First-principles data

crystal  space group  case  functional  result
Sr3Ca3SeTeS4  C2, no. 5  -  BEEF-vdW  V/N 28.2 Å³ per atom
FeSi5  I4/mcm, no. 140  biaxially strained by -1% in the (001) plane  MS-PBEl  V/N 12.7 Å³ per atom
Ti5Al4  P63/mcm  -  PBEsol+DMFT  largest persistent d-electron local moment in the paramagnet 0.256 μB; maximum short-time (τ = 0) d-shell moment 1.686 μB; mass enhancement m*/m 1.227
In2GaAlO6  Cm, no. 8  -  GGA-PBEsol  conduction-band effective mass 0.23 m_e